First-principles data

At the MACE-MPA-0 (machine-learned potential) level, tetragonal TiRuIrAl (No. 99) ((110) plane strained biaxially by +1.2%) shows a lowest optical phonon at the zone centre (negative if imaginary) of 120.5 cm⁻¹.

According to GW (G0W0@PBE), tetragonal HfZr₂TiO₈ (No. 115) has a calculated smallest direct gap of 3.834 eV.

According to r2SCAN+D3(BJ), spinel Y₂CdS₄ (No. 227) ((001) plane strained biaxially by -0.5%) has a hole mass (harmonic mean over directions) of 0.566 m_e.

At the EAM (force field) level, monoclinic Fe₄CoPtNi₄ (No. 6) ((001) plane strained biaxially by +3%) shows an energy relative to the unstrained cell of 18.14 meV/atom and a mean in-plane stress, positive in tension of 7.759 GPa.

According to PBEsol, BAlNP (R3m) has a calculated smallest direct gap of 1.560 eV.

At the LDA level, rhombohedral In₃AlO₆ (No. 146) (remark: doubtful) shows a hole mass (harmonic mean over directions) of 1.665 m_e.

At the PBEsol level, tetragonal CaTi₃O₆ (No. 123) (at the lattice parameters of BaTi₃O₆) shows a mean distance to the nearest neighbour of 2.088 Å and a mean distance from the Ca site to its 12 nearest neighbours of 2.785 Å.

At the PBE level, KNaMnSb (P21/m) shows a largest spin moment on one atom of 3.660 μB.

According to PBEsol, tetragonal ScBiAl₂O₆ (No. 123) (remark: doubtful) has a hole mass (harmonic mean over directions) of 1.009 m_e.

At the PBEsol level, cubic CaSO₄ (No. 216) (+1% uniaxial strain parallel to [001]) (remark: doubtful: differences from other cells or methods may come from unequal k-meshes, smearings or other settings) shows a lowest optical phonon at the zone centre (negative if imaginary) of -33.74 cm⁻¹.

According to PBEsol, a sheet of WSeTe has a calculated smallest direct gap of 1.433 eV.

At the rVV10 level, hexagonal ThZn₂ (No. 191) shows a density of states within about 0.2 eV of the Fermi level of 1.071 states/eV per atom and a mean Fermi velocity of 3.335 10⁵ m/s.